DFT results

With DFT (r2SCAN), we obtain for a neutral Mo-on-Al antisite (next to 10 Mo and 2 Nb) in Nb3Mo9Al4 (space group P-4m2) (32-atom cell, from the pure elements) a formation enthalpy of 1.44 eV. Calculations on a neutral missing Mg atom (8-fold site) in Mg4Rh5Zn (space group No. 123) (40-site supercell) with hybrid DFT (HSE06) yield an electronic density of states near the Fermi level (within about 0.4 eV) of 0.396 states/eV per atom. Calculations on neutral Ti on the Mo site in Ti2MoAu (space group No. 123) (32-site supercell) with r²SCAN+rVV10 yield an electronic density of states near the Fermi level (within about 0.4 eV) of 0.869 states/eV per atom. Calculations on a Zn dopant on a Ga site (next to 4 As) in In2Ga2As3Sb (space group No. 25) (substitution level 1/8) with DFT (r2SCAN) yield a cell parameter a of 4.217 angstrom, a cell parameter along the b axis of 8.406 angstrom, a cell parameter along the c axis of 6.075 angstrom, an average bond length at the dopant site (4 nearest neighbors) of 2.492 angstrom and a relative variation of the volume per atom of -0.406 %.